| Compound | Symmetry | Functional | Result | measured |
|---|---|---|---|---|
| orthorhombic B6 V5 | No. 65 | DFT-r2SCAN | ħω_p 4.2 eV; r.m.s. band velocity at the Fermi level 0.42 ×10⁶ m/s; ω_log 43 meV; Allen–Dynes root-mean-square phonon frequency ω2 51 meV; λ⟨ω²⟩ 630 meV²; λ-weighted median phonon energy 39 meV | - |
| tetragonal Hf1 Sn1 Zn2 | No. 123 | DFT-r2SCAN | a-axis plasma energy 6.0 eV; ωp (E ∥ c) 5.8 eV | - |
| tetragonal Cu1 La2 Sb4 | No. 115 | PBEsol+SOC | ħω_p 4.3 eV; r.m.s. band velocity at the Fermi level 0.68 ×10⁶ m/s; ω_log 11 meV; Allen–Dynes root-mean-square phonon frequency ω2 13 meV; λ⟨ω²⟩ 55 meV²; λ-weighted median phonon energy 12 meV | - |
| hexagonal Pd1 Y1 Zn1 | No. 189 | DFT-r2SCAN | ħω_p 3.8 eV; r.m.s. band velocity at the Fermi level 0.38 ×10⁶ m/s; density of states at the Fermi level for both spins 0.75 per eV per atom; electron–phonon coupling constant λ 0.68; transport e-ph coupling strength (λtr) 0.72; phonon energy at which the cumulative transport electron-phonon coupling reaches half its total 12 meV | - |
| Heusler LuCu2In | No. 225 | DFT-r2SCAN | ħω_p 5.3 eV; r.m.s. band velocity at the Fermi level 0.73 ×10⁶ m/s; density of states at the Fermi level for both spins 0.35 per eV per atom; electron–phonon coupling constant λ 0.32; transport e-ph coupling strength (λtr) 0.35; phonon energy at which the cumulative transport electron-phonon coupling reaches half its total 10 meV | - |
| tetragonal HfH2 | - | PBEsol+SOC | ħω_p 3.5 eV; r.m.s. band velocity at the Fermi level 0.53 ×10⁶ m/s; density of states at the Fermi level for both spins 0.14 per eV per atom; electron–phonon coupling constant λ 0.19; transport e-ph coupling strength (λtr) 0.20; phonon energy at which the cumulative transport electron-phonon coupling reaches half its total 14 meV | - |
| TlBi2 | P6/mmm | PBEsol+SOC | ħω_p 6.3 eV; r.m.s. band velocity at the Fermi level 0.96 ×10⁶ m/s; density of states at the Fermi level for both spins 0.51 per eV per atom; electron–phonon coupling constant λ 1.56; transport e-ph coupling strength (λtr) 1.60; phonon energy at which the cumulative transport electron-phonon coupling reaches half its total 4.3 meV | electron–phonon coupling constant = 1.63 (tunnelling) |
| MoRh2Zn | P4/mmm | DFT-r2SCAN | ħω_p 6.5 eV; r.m.s. band velocity at the Fermi level 0.63 ×10⁶ m/s; ω_log 17 meV; Allen–Dynes root-mean-square phonon frequency ω2 19 meV; λ⟨ω²⟩ 180 meV²; λ-weighted median phonon energy 17 meV | - |
| orthorhombic C2 Co1 Ho1 | No. 38 | DFT-r2SCAN | a-axis plasma energy 2.4 eV; ħω_p,b 2.0 eV; ωp (E ∥ c) 2.1 eV | - |
| hexagonal Cu4 Hf3 Si2 | No. 189 | DFT-r2SCAN | a-axis plasma energy 2.5 eV; ωp (E ∥ c) 2.5 eV | - |
| orthorhombic C2 Co1 Lu1 | No. 38 | DFT-r2SCAN | ħω_p 2.6 eV; r.m.s. band velocity at the Fermi level 0.26 ×10⁶ m/s; ω_log 34 meV; Allen–Dynes root-mean-square phonon frequency ω2 49 meV; λ⟨ω²⟩ 770 meV²; λ-weighted median phonon energy 36 meV | - |
| TaW | Cm | DFT-r2SCAN | ħω_p 6.6 eV; r.m.s. band velocity at the Fermi level 0.65 ×10⁶ m/s; ω_log 16 meV; Allen–Dynes root-mean-square phonon frequency ω2 18 meV; λ⟨ω²⟩ 110 meV²; λ-weighted median phonon energy 18 meV | - |